Simulation summary

Compound & Case & Theory & Remark & Result \\
\hline
interstitial O2 in amorphous In-Ga-O (In:Ga = 1:5) & at the edge of a void, where it stays an S = 1 O2 molecule at net charge 0, neither O attached to a metal atom & DD-PBE0 & a learned potential made the glass; not checked against measurements, and a related check on crystals missed; one site in one model & E_c − ε(0/-2) 1.19 eV; E_c − ε(0/-1) 0.98 eV; E_c − ε(-1/-2) 1.39 eV \\
substitutional N at the O site in a-InGaZnO with In:Ga:Zn = 2:2:1 & O site, originally CN = 3 with r(O–Ga) = 1.86, 1.92 Å and r(O–In) = 2.17 Å & HSE06 hybrid DFT & a learned potential made the glass; not checked against measurements, and a related check on crystals missed; a single hole may be bound too weakly; one site in one model & E_c − ε(+1/0) 0.83 eV; ε(+1/0) − E_v 1.64 eV \\
substitutional N at the O site in a-InGaZnO with In:Ga:Zn = 2:1:3 & at an O site that in the defect-free host had Ga at 1.86 Å, Zn at 1.95 Å and Ga at 1.95 Å & HSE06 hybrid DFT & a learned potential made the glass; not checked against measurements, and a related check on crystals missed; the RPA puts such levels lower in energy; one site in one model & E_c − ε(+1/-1) 0.49 eV \\
substitutional Cl at the O site in a-InGaZnO with In:Ga:Zn = 3:1:1 & on O site, pre-defect bond distances to Ga/In/In = 1.83/2.07/2.20 Å & HSE06 hybrid DFT & a learned potential made the glass; not checked against measurements; one site in one model; one of its charges may have a lower form; includes a lasting rearrangement of the glass & E_c − ε(+1/-1) -1.41 eV \\
vacant O site in amorphous In–Zn oxide (In:Zn = 1:2) & 156-atom cell, configuration 2 & HISS & a learned potential made the glass; not checked against measurements; corrected for the glass's own relaxation & E_CBM − ε(+2/0), each charge state in its own ground-state site -0.11 eV \\
oxygen vacancy, low-density amorphous InGaZnO4, 4.75 g/cc & per-site values, averaged & r2SCAN meta-GGA & a learned potential made the glass; not checked against measurements; the RPA puts such levels lower in energy & E_c − ε(+2/0) 0.17 eV; energy separation E_C − E_T for the +2/0 transition, each charge state having made any downhill hop 0.05 eV \\
substitutional Cl at the O site in a-InGaZnO with In:Ga:Zn = 1:3:6 & O site, originally CN = 3 with r(O–Ga) = 1.82, 1.83 Å and r(O–Zn) = 1.98 Å & r2SCAN meta-GGA & a learned potential made the glass; not checked against measurements; one site in one model; one of its charges may have a lower form; the ion has left its site, so it's more like an interstitial near a neutral vacancy; includes a lasting rearrangement of the glass & E_c − ε(+1/-1) -0.26 eV \\
interstitial H in non-crystalline In-Si oxide of metal ratio In:Si = 14:1 & 152-atom cell, configuration 4 & HSE06 hybrid DFT & a learned potential made the glass; not checked against measurements; the RPA puts such levels lower in energy & depth of the (+1/-1) level below the conduction band edge with each charge state at its most stable site and only the hydride counted at -1 -1.43 eV; E_CBM − ε(+1/-1), each charge state in its own ground-state site -0.90 eV \\